Computed values

SG4 predicts that Cu2HgGeTe2S2 in Pmn21 (remark: doubtful: it includes the strain energy of another functional's geometry) has a mixing enthalpy with respect to Pmn21 Cu₂HgGeS₄ and Pmn21 Cu₂HgGeTe₄ of 33.71 meV per atom.

SG4 predicts that Cu4Hg2Ge2Te3S5 in Pm (remark: doubtful: it includes the strain energy of another functional's geometry) has a mixing enthalpy with respect to Pmn21 Cu₂HgGeS₄ and Pmn21 Cu₂HgGeTe₄ of 38.02 meV per atom.

WC gives Cu4Hg2Ge2Te7S in P1 (remark: doubtful: it includes the strain energy of another functional's geometry) a mixing enthalpy with respect to Pmn21 Cu₂HgGeS₄ and Pmn21 Cu₂HgGeTe₄ of 11.52 meV per atom.